First-principles data

ordered Cd<sub>0.2</sub>Mg<sub>0.8</sub>S (R3m) was studied in DFT (PBEsol), where its ΔE<sub>f</sub> equals -1.25 eV/atom.